Calculated properties

We ran r2SCAN with HSE06's shift on amorphous Te-Ge-Se (34 at.% Ge and 22 at.% Se, balance Te) (remark: a learned potential made the glass) and found that its RI at 1550 nm is 3.614.
We ran r2SCAN with HSE06's shift on amorphous Ge18Ga10Te57S15 (remark: a learned potential made the glass) and found that its RI at 1550 nm is 3.814.
We ran r2SCAN with HSE06's shift on amorphous S-Si-Ag (20 at.% Si and 18 at.% Ag, balance S) (remark: a learned potential made the glass) and found that its RI at 1550 nm is 2.241.
We ran r2SCAN with HSE06's shift on amorphous Te-Se-Si (28 at.% Se and 17 at.% Si, balance Te) (remark: a learned potential made the glass) and found that its RI at 1550 nm is 3.581.
When amorphous Se-Ge-Te (27 at.% Ge and 23 at.% Te, balance Se) is calculated with r2SCAN with HSE06's shift (remark: a learned potential made the glass), the RI at 1550 nm is 2.808.
We ran r2SCAN with HSE06's shift on amorphous Te-Si (41 at.% Si, balance Te) (remark: a learned potential made the glass) and found that its RI at 1550 nm is 3.051.
We ran r2SCAN with HSE06's shift on amorphous As-Te-Sb-P (30 at.% Te, 12 at.% Sb and 8 at.% P, balance As) (remark: a learned potential made the glass) and found that its RI at 1550 nm is 5.000.
When amorphous Sb-Se-Ge-Sn (30 at.% Se, 20 at.% Ge and 8 at.% Sn, balance Sb) is calculated with r2SCAN with HSE06's shift (remark: a learned potential made the glass), the RI at 1550 nm is 5.170.
When amorphous Ag20Ge12Si11S57 is calculated with r2SCAN with HSE06's shift (remark: a learned potential made the glass), the RI at 1550 nm is 2.411.
We ran r2SCAN with HSE06's shift on amorphous InGeS (atomic ratio In:Ge:S = 20:50:30) (remark: a learned potential made the glass) and found that its RI at 1550 nm is 4.305.
We ran r2SCAN with HSE06's shift on amorphous Te-Si (24 at.% Si, balance Te) (remark: a learned potential made the glass) and found that its RI at 1550 nm is 3.350.
We ran r2SCAN with HSE06's shift on amorphous Sb-Te-P-S (23 at.% Te, 15 at.% P and 7 at.% S, balance Sb) (remark: a learned potential made the glass) and found that its RI at 1550 nm is 5.642.